Computed values

ωB97X-D3(BJ) predicts that gaseous AlMe2(hfac)⁺ (doublet, cation of: (hexafluoroacetylacetonato)dimethylaluminium) has an E_ZPE of 3.785 eV.
transition-state theory on r²SCAN+rVV10 gives the etch step *IrF4 + *F → IrF5(g) (the Ir is an adatom, and takes F from the terrace) on Ir(111) with 3.9 F per nm² on its terrace (1.02 nm² cell) (remark: not checked against measurements; the products lie above the transition state) a log10 of the first-order rate constant k (s⁻¹) for crossing the barrier at 25 °C of 0.9, a log10 of the first-order rate constant k (s⁻¹) for crossing the barrier at 250 °C of 6.2 and a log10 of the first-order rate constant k (s⁻¹) for crossing the barrier at 600 °C of 9.0.
transition-state theory on rev-vdW-DF2//r²SCAN+rVV10 gives the reaction O-H* + Ti(NMe2)4 → O-Ti(NMe2)3* + HNMe2 (Ti(NMe2)4 = tetrakis(dimethylamido)titanium) on amorphous HfO2 with 6.7 OH per nm² (1.19 nm² cell, gas at 10 Pa) (remark: this method missed its lab check on sticking probabilities; includes a rearrangement of the surface; one patch of a glass that a learned potential made; other bonds change too) an Arrhenius E_a of the reaction from the adsorbed state at 250 °C of 0.03 eV and a lg(k/s⁻¹) for the reaction starting from the adsorbed state, 250 °C of 12.2.
harmonic transition-state theory on RPBE//rev-vdW-DF2 gives the reaction Ti(N(CH3)2)2* → Ti(N(CH3)2)* + N(CH3)2* on Si/Ti-terminated Ti5Si3(0001) (remark: the program warned about an electronic state; its magnetic state may differ from rev-vdW-DF2's) a lg(k_rev/s⁻¹) at 300 °C, site-normalised, unit coverages of 10.1.
HSE06 on r²SCAN geometries gives an O atom (bonded to 1 In and 2 Ga; 2.68 Å from the defect) at interstitial H (charge +1; as a hydroxyl; nearest metals Zn at 2.4 Å, In at 2.6 Å, In at 2.6 Å, Ga at 2.9 Å and Ga at 3.0 Å) in a-In–Ga–Zn–O with cation ratio In:Ga:Zn = 1:2:1 (remark: such values missed their lab check; a learned potential made the glass) an electric quadrupole coupling constant C_Q of the O-17 nucleus of 5.73 MHz.
r²SCAN-D4//rev-vdW-DF2 predicts that Re(CO)₅Br(s) (molecular crystal, space group Pnma, 4 formula units per primitive cell) (remark: the same calculation in rev-vdW-DF2 missed its lab check on differences between like compounds; melting and decomposition are ignored; this method overstates metal-organics' vapor pressures, on average over tenfold) has a log10 vapour pressure (Pa) at 0 °C of -0.9, a log10 vapour pressure (Pa) at 25 °C of 0.5, a log10 vapour pressure (Pa) at 50 °C of 1.7, a log10 vapour pressure (Pa) at 100 °C of 3.6 and an equilibrium sublimation temperature at p = 1 Torr of 334 K.
scalar-relativistic LDA gives an isolated pair of neutral B and Ga atoms (lowest electronic state found, head-on collision, by centre-of-mass energy) (remark: not checked against measurements) a distance of closest approach at 1 eV of 1.457 Å, a distance of closest approach at 3 eV of 1.375 Å, a distance of closest approach at 10 eV of 1.204 Å, a distance of closest approach at 30 eV of 0.974 Å, a distance of closest approach at 100 eV of 0.714 Å and a distance of closest approach at 300 eV of 0.520 Å.
DD-PBE0 on r²SCAN geometries predicts that Bi interstitial in a-Al₂O₃ (charge 0, mean over cells' lowest sites) (remark: not checked against measurements; a learned potential made the glass) has a solution energy relative to a free Bi atom of 1.48 eV.
HSE06 on r²SCAN geometries predicts that an In atom (neighbours O at 2.04, 2.06, 2.20, 2.25, 2.43 and 2.45 Å; nearest metal Zn at 2.94 Å; 5.48 Å from the defect) at an O vacancy holding one H (charge 0; as H on metal; the missing O was bonded to 3 In and 1 Ga; nearest metals In at 1.8 Å, In at 1.9 Å, In at 2.5 Å, In at 3.3 Å and In at 3.4 Å) in a-In–Ga–Zn–O with cation ratio In:Ga:Zn = 4:1:1 (remark: a learned potential made the glass; it may ionize in a larger cell; this form is never the stable one in HSE06) has an atomic s spin population ρ_s in the PAW sphere of 0.002 electrons, a p component of the local spin magnetization in the PAW sphere of 0.001 electrons and a d contribution to the atomic spin moment inside the PAW sphere of 0.001 electrons.
r²SCAN-D4//ωB97X-D3(BJ) predicts that the gas-phase dissociative electron attachment e⁻ + Mo(cod)(CO)2 → Mo(cod)(CO)⁻ + CO (cod: 1,5-cyclooctadiene) (remark: not checked against measurements) has a thermochemical threshold at 0 K of 1.13 eV.
r²SCAN predicts that C migration by the interstitial mechanism in Nb (Im-3m) (at the highest saddle for diffusion in three dimensions, C next to 4 Nb) has a minimum C-Nb distance of 2.08 Å, a separation of the carbon atom from the closest ideal C-neighboring niobium lattice site of 1.86 Å and a C jump distance of 1.66 Å.
LAK ΔSCF on r²SCAN geometries predicts that a Zn atom (neighbours O at 1.90, 1.99, 2.02, 2.21 and 2.36 Å; nearest metal Ga at 2.78 Å) in InGaZnO₄ in a low-density amorphous state at 5.53 g/cm³ (defect-free, quenched sample 5) (remark: not checked against measurements; a learned potential made the glass) has a XPS chemical shift ΔE_b of the Zn 2p level relative to its mean in the defect-free film of 0.11 eV.
optB88-vdW//r²SCAN+rVV10 gives the reaction O-[C6H11]* + Ru(EtCp)2 → O-Ru(EtCp)* + [C6H11]EtCp (Ru(EtCp)2 = bis(ethylcyclopentadienyl)ruthenium) at a full inhibitor layer of 3-hexyne (bound by hexyne + H* → C6H11*; 2.7 per nm²), less one molecule per cell, on a-TiO₂ with a surface OH coverage of 4.1 per nm² (1.46 nm² cell) (remark: not checked against measurements; one patch of a glass that a learned potential made) a reaction energy to the adsorbed products, relative to the separated reactants of -0.06 eV and an overall energy change of reaction from isolated reactants to isolated products of 1.68 eV.
PBEsol predicts that Ge-doped t-ZrO₂ (P42/nmc, 3.12% Ge on cation sites) (stress-free, one quasi-random Zr31GeO64 cell) (remark: the same calculation in r2SCAN+rVV10 missed its lab check) has a one third of the trace of the static dielectric tensor at fixed strain of 44.0, a lowest principal low-frequency permittivity at constant strain, electronic plus ionic of 20.7, a middle principal static relative permittivity at fixed strain of 55.2 and a largest principal static dielectric constant at fixed strain of 56.0.
rev-vdW-DF2 gives one V atom on a free-standing 1H-NbS₂ monolayer with a top-bottom S vacancy pair at the closest possible separation (remark: the same calculation in r2SCAN+rVV10 missed its lab check; a lower state that displaces an atom of the sheet isn't counted; a site away from the opening is lower) an E_b at the lowest-energy site, relative to the free atom (positive = bound) of 5.34 eV, a formation energy at the most stable site, referenced to bulk V of 0.23 eV and a ΔE_min (ref. adatom on pristine sheet) of 0.58 eV.
PBEsol + Boltzmann transport with a constant relaxation time predicts that Pd₅Al₃ (Pbam) (r2SCAN structure, axes c < a < b) (remark: the same calculation in r2SCAN missed its lab check on Hall coefficients for a constant mean free path; a component's sign depends on the scattering that is assumed) has a low-field Hall coefficient R_0 for H ∥ a at T = 295 K of 0.168 ×10⁻¹⁰ m³/C, an ordinary low-field Hall coefficient R_H for B ∥ b at 295 K (negative for electrons) of -1.27 ×10⁻¹⁰ m³/C, an ordinary Hall coefficient R_0 in the low-field limit (T = 295 K, H ∥ c, negative for electrons) of -3.48 ×10⁻¹⁰ m³/C and an ordinary ⟨R_H⟩ (295 K, B → 0, orientation average) of -1.53 ×10⁻¹⁰ m³/C.
r²SCAN+rVV10 gives one H2 molecule in amorphous Al2O3 (at one cell's lowest site, centred 2.08 Å from the nearest atom of the undisturbed glass, closest contact H to O 2.00 Å) (remark: not checked against measurements; a learned potential made the glass) an E(host + dissolved gas) − E(host) − E(free gas) of 0.17 eV and an E_sol(with ZPE) − E_sol(without ZPE) of 0.19 eV.
DD-r²SCAN predicts that a carbon-site vacancy next to a boron dopant on a silicon site in 4H-SiC (in its lowest form at each charge) (remark: not checked against measurements) has a lowest eigenvalue of the elastic dipole tensor in charge state -1, with the Fermi level at the VBM (positive for lattice expansion) of -27.4 eV, an intermediate principal component of the defect elastic dipole in charge state -1, Fermi energy at the valence-band maximum, positive for a defect that expands the host of -5.4 eV and a P_1 in the -1 charge state for E_F = E_v (elastic dipole principal values ordered P_1 ≥ P_2 ≥ P_3, positive for dilatation of the crystal) of 4.8 eV.
r²SCAN+rVV10 gives the tetragonal P42/nmc phase of ZrO₂ with La (12.5% of cation sites) and Ce (6.25% of cation sites), charge-balanced by vacancies on 3.12% of the O sublattice (stress-free, one quasi-random Zr26La4Ce2O62 cell) (remark: the tetragonal cell is distorted, and is tetragonal only on average) an average Bader charge per La atom of 2.16 e, an average Bader charge per Zr atom of 2.69 e, an average Bader charge per Ce atom of 2.41 e and an average Bader charge per O atom of -1.34 e.
RPBE//rev-vdW-DF2 gives the reaction BN(C(CH3)(NCH(CH3)2))(CH(CH3)2)* → iPr-amd* + B* on Co(0001) (iPr-amd: N,N'-diisopropylacetamidinate) an E_a from the adsorbed reactant of 2.26 eV.
PBE0-D3(BJ)/SMD//B3LYP-D4 with 12 explicit outer waters predicts that the aqueous half-reaction [WO2(OH)2(H2O)2] + H⁺ + e⁻ ⇌ [WO(OH)3(H2O)2] (remark: the method's mean absolute error on like measurements is 0.19 V) has an E° vs SHE of -0.46 V.
r²SCAN predicts that Co interstitial in a-CaMgSi₂O₆ (charge -1, mean over cells' lowest sites) (remark: this method missed its lab check; a learned potential made the glass) has a first-neighbour distance of the Co atom of 1.96 Å.
PBEsol + Boltzmann transport gives annealed O adlayer on CsCl-type RhAl(110), randomly deposited, areal density 15.9 atoms/nm² (mean of 2 samples, 100 Å² surface cell) (remark: the same calculation in r2SCAN missed its lab check on pure metals; a wider cell would probably scatter more) a 1 − p, with p the Fuchs specularity parameter (0 for specular reflection) of 0.443, a direction-averaged (ρ − ρ_bulk)·d per surface of a thick film of 12.27 μΩ cm nm, a Δρ·d per surface, thick-film limit, I ∥ [001] of 14.38 μΩ cm nm and a Δρ·d per surface, thick-film limit, I ∥ [11̄0] of 10.12 μΩ cm nm.
ωB97M-V//ωB97X-D3(BJ) predicts that gaseous SiEt2 (name: diethylsilicon) has a Si 3p AO contribution to the excess-electron MO (optimized anion) of 92 %, a H 1s AO contribution to the excess-electron MO (optimized anion) of 6 % and a r_rms (added-electron orbital, anion at its optimized geometry) of 2.1 Å.
r²SCAN+rVV10//rev-vdW-DF2 predicts that adsorbed Si₃H₈ on Si–Ti-terminated C54-TiSi₂(131) (lattice constants ordered a < b < c) (remark: the same calculation in rev-vdW-DF2 missed its lab check) has an adsorption energy E_ads (negative = bound) of -2.44 eV and a formation energy ΔE_f with respect to gaseous SiH₄ and H₂ of -2.26 eV.
r²SCAN-D4/SMD//B3LYP-D4 predicts that the solution-phase reaction NH₂OH + Si(OH)₄ → Si(OH)₃(ONH₂) + H₂O (solvent: water) (undissociated molecules at 1 mol/L in pure water, no explicit solvent) (remark: checked against only a few measurements) has a free-energy change ΔG from reactants to products at 25 °C of 13.9 kJ/mol.
r²SCAN predicts that an In atom (neighbours O at 2.10, 2.11, 2.16, 2.24 and 2.25 Å; nearest metal Zn at 3.12 Å; 4.42 Å from the defect) at an O vacancy (charge +1; the missing O was bonded to 2 Ga and 2 Zn; nearest metals Ga at 1.8 Å, Ga at 1.9 Å, Zn at 2.5 Å, Zn at 2.7 Å and Zn at 3.3 Å) in a-In–Ga–Zn–O with cation ratio In:Ga:Zn = 1:1:4 (remark: a learned potential made the glass; it may ionize in a larger cell; this form is never the stable one in HSE06) has an atomic s spin population ρ_s in the PAW sphere of 0.011 electrons, a p component of the local spin magnetization in the PAW sphere of 0.005 electrons and a d contribution to the atomic spin moment inside the PAW sphere of 0.001 electrons.
HSE06 predicts that interstitial W in wurtzite GaN (P63mc) (net spin 1 μB at charge +3 and 2 μB at charge +2, in a metastable form at charge +3) (remark: the carrier changes its orbital on the way; such barriers missed their lab check, and real ones can be far lower) has a classical electron trapping barrier from configuration-coordinate potential energy curves, defect charge +3 before capture of 0.52 eV, a Marcus-theory energy barrier to electron capture, initial charge +3 of 0.60 eV and a Marcus hole-capture barrier, q = +2 of 0.18 eV.
r²SCAN+rVV10 predicts that polar orthorhombic (space group No. 29, Pca2_1) HfO₂ containing Mo on 12.5% of cation sites and compensating cation-site vacancies on 6.25% of cation sites (stress-free, one quasi-random Hf26Mo4O64 cell, single domain, axis 1 the long one and 3 along the polarization as counted from fluorite) (remark: not checked against measurements) has a C44 of 72 GPa, a C55 of 52 GPa and a C66 of 98 GPa.
rev-vdW-DF2 predicts that Al(C2H5)F adsorbed on Al/Ni-terminated NiAl(110) has a length of the Al–F bond in the adsorbed state of 1.82 Å.
optB88-vdW//rev-vdW-DF2 gives the reaction Si₂H₆* + F* → SiH₃SiH₂* + HF* on Ru/Si-terminated CsCl-type RuSi(110) (remark: not checked against measurements; an adsorbate has partly split; a bond is so stretched that an adsorbate may be little more than its pieces) a ΔE_rxn (species adsorbed separately) of 1.09 eV.
r²SCAN+rVV10 gives CF₂ adsorbed on amorphous SiO₂ with 4.1 F per nm² (coverage 0.69 per nm², intact) (remark: one small patch, and a learned potential made the glass; the surface is metastable, as it has a lower form; at best metastable, as a reacted form is lower in r2SCAN+rVV10) a shortest nonbonded C···O distance between adsorbate C and surface O of 2.89 Å and a largest adsorption-induced change in C-F bond length of -0.004 Å.